Li2AgInCl6 [R3], Hg substituting for In, 1 in 4
functional: PBE0
calculated widest DOS gap near the Fermi level E_F: 3.113 eV
calculated HOMO-LUMO gap: 0.000 eV
total spin moment m_s of the cell: 1 μ_B
largest local magnetic moment (spin contribution): 0.126 μ_B